First-principles data

At the DFT-PBEsol level, tetragonal CoCrFe6 in I4/mmm, No. 139 (remark: doubtful) shows an average DOS within approximately ±0.2 eV of the Fermi level of 0.911 states/eV per atom, a spin polarization P close to the Fermi level of -44.04 %, a highest spin moment of any atom of 2.325 μ_B, a magnetocrystalline anisotropy energy (positive for an easy axis) of -0.009 meV per atom, a MAE per unit volume (positive for easy-axis anisotropy) of -0.140 MJ/m³ and an orbital magnetic moment μL of the most magnetic species of 0.045 μ_B.
At the DFT-PBEsol level, CoTi2S4 in C2/m shows an average DOS within approximately ±0.2 eV of the Fermi level of 0.574 states/eV per atom.